Calculated properties

| formula | symmetry | system | method | E_vac − E_VBM [eV] |
|---|---|---|---|---|
| CaFAt | P4/nmm, no. 129 | 2D slab, layer count 1 | LDA | 6.12 |